First-principles data

Q: What does rev-vdW-DF2 give for NO adsorbed on Al-terminated γ-TiAl(110)?
A: The closest N(ads)–Al(surf) contact is 1.92 angstrom, the closest N(ads)–Ti(surf) contact is 1.97 angstrom, the closest O(ads)–Al(surf) contact is 1.88 angstrom, the closest O(ads)–Ti(surf) contact is 2.14 angstrom and the r(N–O) within the adsorbate is 1.44 angstrom.